PtSSe (C2/m), +1.5% biaxial strain in the (010) plane | PBE+D3(BJ) (remark: doubtful) | density of states within about 0.2 eV of the Fermi energy 0.133 states/eV per atom
Na2TiCrO6 (P4/mmm) | LAK | density of states within about 0.2 eV of the Fermi energy 0.236 states/eV per atom
CuAl3 (P63/mmc) | PBE (remark: doubtful) | density of states within about 0.2 eV of the Fermi energy 0.389 states/eV per atom
cubic BaNbO$_{3}$ | PBE | density of states within about 0.2 eV of the Fermi energy 0.263 states/eV per atom | VRH shear modulus G 92.85 GPa | Young's modulus E in the Hill approximation 235.4 GPa | c$_{11}$ 315.4 GPa | c$_{12}$ 95.36 GPa | c$_{44}$ 82.88 GPa